DFT results

## orthorhombic copper(II) pyrovanadate (Cu₂V₂O₇) (Fdd2)
DFT (r2SCAN) results
magnetic moment: 0.00 μB/atom